{"formula": "amorphous InGaZnO4", "case": "O atom (bonded to 2 In and 2 Ga; 3.43 Å from the defect) at interstitial H (charge +1; as a hydroxyl; nearest metals In at 2.5 Å, Ga at 2.6 Å, Ga at 2.7 Å, Zn at 2.7 Å and In at 3.0 Å)", "xc": "r²SCAN", "remark": "not checked against measurements; a learned potential made the glass; without the cell's charged background, about 0.2 eV higher per unit of positive charge; with the core hole its sign may differ", "initial-state O 1s binding energy relative to the average for oxygen in the defect-free film [eV]": 0.66, "initial-state O 1s core-level binding energy shift relative to the same atom in the defect-free structure [eV]": 0.09}
{"formula": "amorphous InGaZnO_x (In/Ga/Zn molar ratio 2/1/3)", "case": "O atom (bonded to 1 In and 2 Zn; to 2 In and 2 Zn without the defect; 2.75 Å from the defect) at interstitial H (charge -1; as a hydroxyl; nearest metals Zn at 2.5 Å, Zn at 2.5 Å, Zn at 2.6 Å, In at 2.7 Å and In at 2.7 Å)", "xc": "r²SCAN", "remark": "not checked against measurements; a learned potential made the glass; metals trap two of the electrons, and in HSE06 such forms are almost never as stable as charge +1; includes a lasting rearrangement of the glass; without the cell's charged background, about 0.2 eV higher per unit of positive charge; with the core hole its sign may differ", "initial-state O 1s binding energy relative to the average for oxygen in the defect-free film [eV]": -0.88, "initial-state O 1s core-level binding energy shift relative to the same atom in the defect-free structure [eV]": -0.42}
{"formula": "amorphous In-Ga-Zn oxide (In:Ga:Zn = 3:2:1)", "case": "O atom (bonded to 2 In, 1 Ga and 1 Zn; 3.33 Å from the defect) at an O vacancy (charge 0; the missing O was bonded to 3 In and 1 Ga; nearest metals In at 1.4 Å, Ga at 2.1 Å, In at 2.3 Å, In at 2.6 Å and Zn at 3.3 Å)", "xc": "r²SCAN", "remark": "not checked against measurements; a learned potential made the glass; it may ionize in a larger cell; with the core hole its sign may differ", "initial-state O 1s binding energy relative to the average for oxygen in the defect-free film [eV]": 0.22, "initial-state O 1s core-level binding energy shift relative to the same atom in the defect-free structure [eV]": 0.06}
{"formula": "amorphous InGaZnO_x (In/Ga/Zn molar ratio 2/1/1)", "case": "O atom (bonded to 2 In and 1 Ga; 3.57 Å from the defect) at an O vacancy (charge +2; the missing O was bonded to 2 In and 1 Zn; nearest metals In at 2.5 Å, In at 2.5 Å, Zn at 2.6 Å, Ga at 2.7 Å and Ga at 3.4 Å)", "xc": "r²SCAN", "remark": "not checked against measurements; a learned potential made the glass; without the cell's charged background, about 0.2 eV higher per unit of positive charge; with the core hole its sign may differ", "initial-state O 1s binding energy relative to the average for oxygen in the defect-free film [eV]": 0.08, "initial-state O 1s core-level binding energy shift relative to the same atom in the defect-free structure [eV]": -0.01}
{"formula": "amorphous InGaZnO_x (In/Ga/Zn molar ratio 3/1/2)", "case": "O atom (bonded to 1 In and 3 Zn; to 1 In and 4 Zn without the defect; 2.72 Å from the defect) at an O vacancy holding two H (charge 0; as two H on metals; the missing O was bonded to 2 In, 1 Ga and 1 Zn; nearest metals In at 2.1 Å, In at 2.1 Å, Ga at 2.3 Å, Zn at 2.8 Å and Ga at 3.3 Å)", "xc": "r²SCAN", "remark": "not checked against measurements; a learned potential made the glass; includes a lasting rearrangement of the glass; with the core hole its sign may differ", "initial-state O 1s binding energy relative to the average for oxygen in the defect-free film [eV]": -0.47, "initial-state O 1s core-level binding energy shift relative to the same atom in the defect-free structure [eV]": -0.40}
{"formula": "amorphous In-Ga-Zn oxide (In:Ga:Zn = 4:2:3)", "case": "O atom (bonded to 2 In and 2 Ga; 3.43 Å from the defect) at an O vacancy holding one H (charge +1; as H on metal; the missing O was bonded to 3 In; nearest metals In at 2.1 Å, In at 2.2 Å, In at 2.4 Å, In at 3.1 Å and In at 3.2 Å)", "xc": "r²SCAN", "remark": "not checked against measurements; a learned potential made the glass; without the cell's charged background, about 0.2 eV higher per unit of positive charge; with the core hole its sign may differ", "initial-state O 1s binding energy relative to the average for oxygen in the defect-free film [eV]": -0.05, "initial-state O 1s core-level binding energy shift relative to the same atom in the defect-free structure [eV]": 0.05}
{"formula": "amorphous InGaZnO_x (In/Ga/Zn molar ratio 10/1/1)", "case": "O atom (bonded to 4 In; 2.99 Å from the defect) at an O vacancy holding two H (charge +2; as one H on metal and a hydroxyl; the missing O was bonded to 2 In, 1 Ga and 1 Zn; nearest metals In at 2.1 Å, Zn at 2.2 Å, In at 2.2 Å, Ga at 2.4 Å and Ga at 3.7 Å)", "xc": "r²SCAN", "remark": "not checked against measurements; a learned potential made the glass; without the cell's charged background, about 0.2 eV higher per unit of positive charge; with the core hole its sign may differ", "initial-state O 1s binding energy relative to the average for oxygen in the defect-free film [eV]": 0.36, "initial-state O 1s core-level binding energy shift relative to the same atom in the defect-free structure [eV]": 0.10}
{"formula": "amorphous In-Ga-Zn oxide (In:Ga:Zn = 5:1:6)", "case": "O atom (bonded to 1 Ga and 2 Zn; 1.63 Å from the defect) at interstitial H (charge -1; as a hydroxyl; nearest metals Zn at 2.3 Å, Zn at 2.3 Å, Zn at 2.5 Å, In at 2.6 Å and Ga at 2.7 Å)", "xc": "r²SCAN", "remark": "not checked against measurements; a learned potential made the glass; it may ionize in a larger cell; metals trap two of the electrons, and in HSE06 such forms are almost never as stable as charge +1; includes a lasting rearrangement of the glass; without the cell's charged background, about 0.2 eV higher per unit of positive charge; with the core hole its sign may differ", "initial-state O 1s binding energy relative to the average for oxygen in the defect-free film [eV]": -0.08, "initial-state O 1s core-level binding energy shift relative to the same atom in the defect-free structure [eV]": 0.13}
{"formula": "amorphous InGaZnO_x (In/Ga/Zn molar ratio 2/1/2)", "case": "O atom (bonded to 2 Ga and 1 Zn; 2.58 Å from the defect) at interstitial H (charge -1; as H on metal; nearest metals Ga at 1.6 Å, Ga at 2.1 Å, Zn at 2.9 Å, Ga at 3.2 Å and Ga at 3.2 Å)", "xc": "r²SCAN", "remark": "not checked against measurements; a learned potential made the glass; usually not the lowest form at this charge; without the cell's charged background, about 0.2 eV higher per unit of positive charge; with the core hole its sign may differ", "initial-state O 1s binding energy relative to the average for oxygen in the defect-free film [eV]": -0.38, "initial-state O 1s core-level binding energy shift relative to the same atom in the defect-free structure [eV]": -0.03}
{"formula": "amorphous In-Ga-Zn oxide (In:Ga:Zn = 1:1:2)", "case": "O atom (neighbours Ga at 1.86 Å (which has 4 O), Zn at 2.09 Å (3 O), In at 2.12 Å (6 O), Zn at 2.13 Å (4 O); 3.5 Å from the defect) at an O vacancy (charge 0; the missing O was bonded to 3 In and 1 Zn; nearest metals In at 1.8 Å, Zn at 1.8 Å, In at 2.2 Å, In at 2.9 Å and Zn at 3.7 Å)", "xc": "r²SCAN", "remark": "not checked against measurements; a learned potential made the glass; with the core hole its sign may differ", "initial-state O 1s binding energy relative to the average for oxygen in the defect-free film [eV]": 0.16, "initial-state O 1s core-level binding energy shift relative to the same atom in the defect-free structure [eV]": -0.47}
{"formula": "amorphous Ga2O3", "case": "O atom (bonded to 3 Ga; 3.25 Å from the defect) at interstitial H (charge -1; as H on metal; nearest metals Ga at 1.6 Å, Ga at 2.3 Å, Ga at 2.6 Å, Ga at 2.7 Å and Ga at 3.1 Å)", "xc": "r²SCAN", "remark": "not checked against measurements; a learned potential made the glass; usually not the lowest form at this charge; includes a lasting rearrangement of the glass; without the cell's charged background, about 0.2 eV higher per unit of positive charge; with the core hole its sign may differ", "initial-state O 1s binding energy relative to the average for oxygen in the defect-free film [eV]": 0.37, "initial-state O 1s core-level binding energy shift relative to the same atom in the defect-free structure [eV]": 0.09}
{"formula": "amorphous In-Zn oxide (In:Zn = 5:1)", "case": "O atom (bonded to 3 In; 3.87 Å from the defect) at interstitial H (charge +1; as a hydroxyl; nearest metals In at 2.6 Å, In at 2.7 Å, In at 2.7 Å, In at 2.8 Å and In at 3.0 Å)", "xc": "r²SCAN", "remark": "not checked against measurements; a learned potential made the glass; without the cell's charged background, about 0.2 eV higher per unit of positive charge; with the core hole its sign may differ", "initial-state O 1s binding energy relative to the average for oxygen in the defect-free film [eV]": -0.04, "initial-state O 1s core-level binding energy shift relative to the same atom in the defect-free structure [eV]": 0.11}
{"formula": "amorphous oxide of In and Ga in the atomic ratio 1:2", "case": "O atom (of a hydroxyl; neighbours In at 2.11 Å (which has 6 O), In at 2.24 Å (5 O); H at 0.976 Å; 0.98 Å from the defect) at interstitial H (charge -1; as a hydroxyl; nearest metals In at 2.6 Å, In at 2.7 Å, Ga at 2.9 Å, Ga at 3.0 Å and Ga at 3.2 Å)", "xc": "r²SCAN", "remark": "not checked against measurements; a learned potential made the glass; metals trap two of the electrons, and in HSE06 such forms are almost never as stable as charge +1; includes a lasting rearrangement of the glass; without the cell's charged background, about 0.2 eV higher per unit of positive charge; with the core hole its sign may differ", "initial-state O 1s binding energy relative to the average for oxygen in the defect-free film [eV]": -0.12, "initial-state O 1s core-level binding energy shift relative to the same atom in the defect-free structure [eV]": 0.26}
{"formula": "amorphous InGaZnO_x (In/Ga/Zn molar ratio 1/4/1)", "case": "O atom (bonded to 1 In and 2 Ga; 3.01 Å from the defect) at an O vacancy (charge 0; the missing O was bonded to 1 In and 2 Ga; nearest metals Ga at 1.3 Å, Ga at 1.7 Å, In at 2.5 Å, Ga at 3.1 Å and Ga at 3.4 Å)", "xc": "r²SCAN", "remark": "not checked against measurements; a learned potential made the glass; with the core hole its sign may differ", "initial-state O 1s binding energy relative to the average for oxygen in the defect-free film [eV]": -0.30, "initial-state O 1s core-level binding energy shift relative to the same atom in the defect-free structure [eV]": 0.15}
{"formula": "amorphous oxide of Ga and Zn in the atomic ratio 5:1", "case": "O atom (bonded to 2 Ga and 1 Zn; 2.77 Å from the defect) at an O vacancy (charge +2; the missing O was bonded to 3 Ga; nearest metals Ga at 2.3 Å, Ga at 2.3 Å, Ga at 2.6 Å, Ga at 2.8 Å and Ga at 3.5 Å)", "xc": "r²SCAN", "remark": "not checked against measurements; a learned potential made the glass; without the cell's charged background, about 0.2 eV higher per unit of positive charge; with the core hole its sign may differ", "initial-state O 1s binding energy relative to the average for oxygen in the defect-free film [eV]": -0.18, "initial-state O 1s core-level binding energy shift relative to the same atom in the defect-free structure [eV]": -0.07}
{"formula": "amorphous In-Ga oxide (In:Ga = 3:1)", "case": "O atom (neighbours In at 2.12 Å (which has 5 O), In at 2.15 Å (6 O), In at 2.31 Å (5 O), In at 2.33 Å (5 O); 2.76 Å from the defect) at an O vacancy holding one H (charge +1; as H on metal; the missing O was bonded to 3 In and 1 Ga; nearest metals In at 2.0 Å, In at 2.2 Å, In at 2.3 Å, Ga at 2.9 Å and In at 3.7 Å)", "xc": "r²SCAN", "remark": "not checked against measurements; a learned potential made the glass; without the cell's charged background, about 0.2 eV higher per unit of positive charge; with the core hole its sign may differ", "initial-state O 1s binding energy relative to the average for oxygen in the defect-free film [eV]": 0.20, "initial-state O 1s core-level binding energy shift relative to the same atom in the defect-free structure [eV]": 0.59}
{"formula": "amorphous oxide of In and Ga in the atomic ratio 1:5", "case": "O atom (bonded to 3 Ga; 3.37 Å from the defect) at an O vacancy (charge +2; the missing O was bonded to 3 Ga; nearest metals Ga at 2.0 Å, Ga at 2.1 Å, Ga at 2.5 Å, In at 3.0 Å and Ga at 3.3 Å)", "xc": "r²SCAN", "remark": "not checked against measurements; a learned potential made the glass; without the cell's charged background, about 0.2 eV higher per unit of positive charge; with the core hole its sign may differ", "initial-state O 1s binding energy relative to the average for oxygen in the defect-free film [eV]": 0.12, "initial-state O 1s core-level binding energy shift relative to the same atom in the defect-free structure [eV]": -0.24}
{"formula": "amorphous In-Ga-Zn oxide (In:Ga:Zn = 1:1:4)", "case": "O atom (bonded to 1 Ga and 3 Zn; 3.71 Å from the defect) at interstitial H (charge -1; as a hydroxyl; nearest metals Zn at 2.4 Å, Zn at 2.5 Å, Ga at 2.5 Å, Ga at 2.8 Å and In at 3.2 Å)", "xc": "r²SCAN", "remark": "not checked against measurements; a learned potential made the glass; it may ionize in a larger cell; metals trap two of the electrons, and in HSE06 such forms are almost never as stable as charge +1; includes a lasting rearrangement of the glass; without the cell's charged background, about 0.2 eV higher per unit of positive charge; with the core hole its sign may differ", "initial-state O 1s binding energy relative to the average for oxygen in the defect-free film [eV]": -0.04, "initial-state O 1s core-level binding energy shift relative to the same atom in the defect-free structure [eV]": 0.05}
{"formula": "amorphous InGaZnO_x (In/Ga/Zn molar ratio 1/3/6)", "case": "O atom (bonded to 2 Ga and 1 Zn; 2.88 Å from the defect) at an O vacancy holding two H (charge +2; as one H on metal and a hydroxyl; the missing O was bonded to 1 In, 1 Ga and 1 Zn; nearest metals Ga at 2.1 Å, Zn at 2.5 Å, In at 2.7 Å, Zn at 3.3 Å and Ga at 3.5 Å)", "xc": "r²SCAN", "remark": "not checked against measurements; a learned potential made the glass; without the cell's charged background, about 0.2 eV higher per unit of positive charge; with the core hole its sign may differ", "initial-state O 1s binding energy relative to the average for oxygen in the defect-free film [eV]": -0.06, "initial-state O 1s core-level binding energy shift relative to the same atom in the defect-free structure [eV]": 0.18}
{"formula": "amorphous oxide of Ga and Zn in the atomic ratio 1:1", "case": "O atom (bonded to 4 Zn; 3.20 Å from the defect) at an O vacancy holding one H (charge -1; as H on metal; the missing O was bonded to 2 Ga and 2 Zn; nearest metals Ga at 1.3 Å, Zn at 1.8 Å, Zn at 2.1 Å, Zn at 3.2 Å and Zn at 3.4 Å)", "xc": "r²SCAN", "remark": "not checked against measurements; a learned potential made the glass; metals trap two of the electrons, and in HSE06 such forms are almost never as stable as charge +1; without the cell's charged background, about 0.2 eV higher per unit of positive charge; with the core hole its sign may differ", "initial-state O 1s binding energy relative to the average for oxygen in the defect-free film [eV]": -0.26, "initial-state O 1s core-level binding energy shift relative to the same atom in the defect-free structure [eV]": 0.06}
{"formula": "amorphous In-Zn oxide (In:Zn = 1:3)", "case": "O atom (bonded to 1 In and 3 Zn; to 1 In and 4 Zn without the defect; 3.22 Å from the defect) at an O vacancy (charge +2; the missing O was bonded to 2 In and 2 Zn; nearest metals In at 1.6 Å, Zn at 2.8 Å, In at 2.8 Å, Zn at 3.2 Å and Zn at 3.2 Å)", "xc": "r²SCAN", "remark": "not checked against measurements; a learned potential made the glass; includes a lasting rearrangement of the glass; without the cell's charged background, about 0.2 eV higher per unit of positive charge; with the core hole its sign may differ", "initial-state O 1s binding energy relative to the average for oxygen in the defect-free film [eV]": 0.30, "initial-state O 1s core-level binding energy shift relative to the same atom in the defect-free structure [eV]": 0.18}
{"formula": "amorphous In-Ga-Zn oxide (In:Ga:Zn = 1:2:1)", "case": "O atom (bonded to 2 In and 1 Ga; 3.57 Å from the defect) at an O vacancy (charge 0; the missing O was bonded to 3 In; nearest metals In at 1.8 Å, In at 2.0 Å, In at 2.6 Å, Ga at 3.4 Å and Ga at 4.0 Å)", "xc": "r²SCAN", "remark": "not checked against measurements; a learned potential made the glass; includes a lasting rearrangement of the glass; with the core hole its sign may differ", "initial-state O 1s binding energy relative to the average for oxygen in the defect-free film [eV]": -0.09, "initial-state O 1s core-level binding energy shift relative to the same atom in the defect-free structure [eV]": 0.04}
{"formula": "amorphous oxide of In and Zn in the atomic ratio 1:5", "case": "O atom (bonded to 4 Zn; 3.08 Å from the defect) at an O vacancy (charge +2; the missing O was bonded to 4 Zn; nearest metals Zn at 1.7 Å, Zn at 2.1 Å, Zn at 2.9 Å, Zn at 2.9 Å and Zn at 3.0 Å)", "xc": "r²SCAN", "remark": "not checked against measurements; a learned potential made the glass; without the cell's charged background, about 0.2 eV higher per unit of positive charge; with the core hole its sign may differ", "initial-state O 1s binding energy relative to the average for oxygen in the defect-free film [eV]": -0.27, "initial-state O 1s core-level binding energy shift relative to the same atom in the defect-free structure [eV]": 0.04}
{"formula": "amorphous InGaZnO_x (In/Ga/Zn molar ratio 3/1/1)", "case": "O atom (bonded to 2 In and 1 Ga; 2.65 Å from the defect) at interstitial H (charge -1; as H on metal; nearest metals Ga at 1.7 Å, In at 1.8 Å, Zn at 2.7 Å, In at 3.2 Å and In at 3.3 Å)", "xc": "r²SCAN", "remark": "not checked against measurements; a learned potential made the glass; usually not the lowest form at this charge; without the cell's charged background, about 0.2 eV higher per unit of positive charge; with the core hole its sign may differ", "initial-state O 1s binding energy relative to the average for oxygen in the defect-free film [eV]": -0.33, "initial-state O 1s core-level binding energy shift relative to the same atom in the defect-free structure [eV]": -0.28}
{"formula": "amorphous Ga-Zn oxide (Ga:Zn = 2:1)", "case": "O atom (neighbours Ga at 1.85 Å (which has 4 O), Ga at 1.86 Å (4 O), Ga at 1.93 Å (3 O); 3.13 Å from the defect) at an O vacancy (charge 0; the missing O was bonded to 3 Ga; nearest metals Ga at 1.4 Å, Ga at 1.6 Å, Ga at 2.3 Å, Ga at 3.4 Å and Zn at 3.4 Å)", "xc": "r²SCAN", "remark": "not checked against measurements; a learned potential made the glass; with the core hole its sign may differ", "initial-state O 1s binding energy relative to the average for oxygen in the defect-free film [eV]": 0.25, "initial-state O 1s core-level binding energy shift relative to the same atom in the defect-free structure [eV]": -0.32}
{"formula": "amorphous oxide of Ga and Zn in the atomic ratio 1:2", "case": "O atom (neighbours Ga at 1.93 Å (which has 4 O), Ga at 1.97 Å (4 O), Zn at 2.05 Å (4 O), Ga at 2.08 Å (4 O); 2.69 Å from the defect) at an O vacancy (charge +2; the missing O was bonded to 2 Ga and 2 Zn; nearest metals Ga at 2.1 Å, Zn at 2.4 Å, Zn at 2.8 Å, Ga at 3.0 Å and Zn at 3.4 Å)", "xc": "r²SCAN", "remark": "not checked against measurements; a learned potential made the glass; includes a lasting rearrangement of the glass; without the cell's charged background, about 0.2 eV higher per unit of positive charge; with the core hole its sign may differ", "initial-state O 1s binding energy relative to the average for oxygen in the defect-free film [eV]": 1.26, "initial-state O 1s core-level binding energy shift relative to the same atom in the defect-free structure [eV]": 0.87}
{"formula": "amorphous In-Ga-Zn oxide (In:Ga:Zn = 1:3:2)", "case": "O atom (bonded to 1 In and 2 Ga; 2.85 Å from the defect) at an O vacancy holding two H (charge 0; as two H on metals; the missing O was bonded to 2 In and 1 Ga; nearest metals In at 1.8 Å, Ga at 1.8 Å, In at 2.3 Å, Ga at 3.1 Å and Ga at 3.2 Å)", "xc": "r²SCAN", "remark": "not checked against measurements; a learned potential made the glass; with the core hole its sign may differ", "initial-state O 1s binding energy relative to the average for oxygen in the defect-free film [eV]": 0.31, "initial-state O 1s core-level binding energy shift relative to the same atom in the defect-free structure [eV]": -0.08}